Simulation summary

When orthorhombic rhenium tetrafluoride (space group Cmce, #64) is calculated with r²SCAN, the density is 6.71 g/cm³, the energy above competing phases is 48 meV/atom and the cohesive energy is 4.36 eV/atom. When ReF4 (phase not stated) is measured, the density is 7.49 g/cm³.